First-principles data

Within PBEsol, Zr2Sn (P6_3/mmc) is found to have an average DOS within approximately ±0.2 eV of the Fermi level of 0.454 states/eV per atom, a G_VRH of 58.96 GPa, an aggregate Young's modulus Y (VRH) of 151.4 GPa, a C11 of 207.1 GPa, a C12 of 96.46 GPa and a C13 of 50.27 GPa.
Within SOGGA11, Mo3P2 (P4/mbm) is found to have an average DOS within approximately ±0.2 eV of the Fermi level of 0.790 states/eV per atom.
PtNi3Si2 (P-6m2) (at 4.5 GPa) was studied in r2SCAN, where its average DOS within approximately ±0.2 eV of the Fermi level equals 0.522 states/eV per atom.
Within SCAN+rVV10, NiPt2 (Cmmm) is found to have an average DOS within approximately ±0.2 eV of the Fermi level of 1.082 states/eV per atom, a spin polarisation near the Fermi level of -45.33 % and a max. atomic spin moment ms of 1.042 μ_B.
Within LDA, LiMgPtPb (F-43m) is found to have an average DOS within approximately ±0.2 eV of the Fermi level of 0.264 states/eV per atom and an average electron speed at the Fermi level of 9.655 10⁵ m/s.
Ru2B3 (P6_3/mmc) was studied in LDA, where its average DOS within approximately ±0.2 eV of the Fermi level equals 0.206 states/eV per atom.
Within PBEsol+D3(BJ), AgCu2GaSe4 (I-42m) is found to have an average DOS within approximately ±0.2 eV of the Fermi level of 0.656 states/eV per atom.
Ru4Rh3Co (Pm) (+1.6% biaxial strain in the (001) plane) was studied in PBEsol, where its average DOS within approximately ±0.2 eV of the Fermi level equals 1.133 states/eV per atom, its spin polarisation near the Fermi level equals 5.97 %, its max. atomic spin moment ms equals 1.433 μ_B, its elastic strain energy equals 11.96 meV/atom and its average of the two in-plane principal stresses (tension taken as positive) equals 9.007 GPa.